Computed values

- rhombohedral BaAl₂B₂O₇ (#155): MACE-MPA-0+D3(BJ) (machine-learned potential) energy of formation -3.01 eV per atom
- SnSiO4 (C2221), N substituting for O (site 1 of 2), 1 in 16: DFT-HSE06 (remark: doubtful) computed widest gap near the Fermi level 3.128 eV
- Ga₂TeSe, two-dimensional structure: r2SCAN+rVV10 (remark: doubtful) electron affinity 3.71 eV
- tetragonal CaAgNiP₂ (#119): MACE-MPA-0 (machine-learned potential) energy of formation -0.53 eV per atom
- trigonal Nb₂WCN₂(112̄0) (#156), 4.4 Å film: MACE-MPA-0 (machine-learned potential) surface energy 2.30 J/m²
- monoclinic Sn₄S₅Se₃ (#6): PBE+D3(BJ) energy of formation -0.46 eV per atom
- hexagonal Mn₃Pt(0001) (#194), 4.0 Å film: DFT-PBEsol (remark: doubtful) work function 5.22 eV
- PdAu, (11-20) film, about 7 Å thick ({110} on the underlying cubic axes): DFT-PBE lattice constant a 4.936 Å, lattice constant b 4.975 Å, mean distance to the nearest neighbour 2.774 Å, height between the outermost atoms 5.673 Å
- TiPtSe3Te, sheet: DFT-r2SCAN (remark: doubtful) work function 4.51 eV
- monoclinic In₃GaSe₄ (#8), two-dimensional structure, 2 layers: HSE06@PBE computed band gap 1.63 eV
- trigonal SnSi₄C (#156), under -1.6% of biaxial strain in the (0001) plane (on the ordered crystal's own axes): LAK density of states within about 0.4 eV of the Fermi level 0.222 states/eV per atom
- alpha-Si3N4 (P31c), neutral Si vacancy (site 2 of 2), 28-atom cell: DFT-PBEsol mean outward shift of the defect site's first shell of neighbours 0.114 Å, largest shift of a host atom 0.280 Å
- trigonal AuCuSn₂ (#164): SevenNet-0 (machine-learned potential) shear modulus (Hill average) 14.56 GPa, Young's modulus (Hill average) 41.05 GPa, elastic constant C11 93.54 GPa, elastic constant C12 73.80 GPa, elastic constant C13 60.29 GPa, elastic constant C33 102.6 GPa
- orthorhombic Ga₂Al₃P₂As₃(100) (#44), 6.0 Å film: PET-OMAD-S+D3(BJ) (machine-learned potential) surface energy 1.12 J/m²
- hexagonal close-packed aluminum(101̄1), 10.9 Å film: DFT-PBEsol computed band gap 0.00 eV [lab value: bulk Al (Fm-3m): band gap 0 eV (a metal, no gap)]
- BiSbSeTe2, neutral Te vacancy (next to 3 Sb) in a sheet, 35-atom cell: DFT-PBE height between the outermost atoms 7.171 Å, mean outward shift of the defect site's first shell of neighbours -0.056 Å, largest shift of a host atom 0.133 Å